compound & space group & case & method & remark & highest zone-center phonon frequency [cm⁻¹] \\
\hline
monoclinic ZnCdGa4Se8 & C2 & - & PET-MAD-S 1.6 (machine-learned potential) & without LO-TO splitting & 263 \\
rhombohedral Pt4Pb7Sb & R3 & - & PET-MAD-S 1.6 (machine-learned potential) & without LO-TO splitting & 155 \\
orthorhombic AgNiF4 & Cmmm & - & LDA & without LO-TO splitting & 578 \\
rhombohedral RbLuSe2 & R-3m & ε = +3% along [0001], all other strain components zero & PBE & without LO-TO splitting & 167 \\